CuCl2(001), reaction Cu* + 2 Cl* + 2 CNCH3(g) → Cu vacancy + CuCl2(CNCH3)2(g) at a top Cu atom (originally bonded to 4 Cl), surface unit cell of 1.67 nm²
functional: HSE06-D3(BJ)//r2SCAN+rVV10
remark: not checked against measurements; a lower magnetic state may exist; its electronic state is in doubt
ΔE_rxn per atom removed (overall reaction): 1.67 eV

Mn_ad on free-standing ML 2H-WS2
functional: HSE06
remark: such sites, shapes and spins missed their lab check
total spin moment, charge state +2: 5 μ_B
nearest-neighbour Mn–S distance in charge state +2: 2.40 Å
h_Mn above the outer atomic plane (q = +2): 1.50 Å
Bader charge of the Mn atom in charge state +2: 1.29 e
total spin moment, charge state +1: 6 μ_B
nearest-neighbour Mn–S distance in charge state +1: 2.64 Å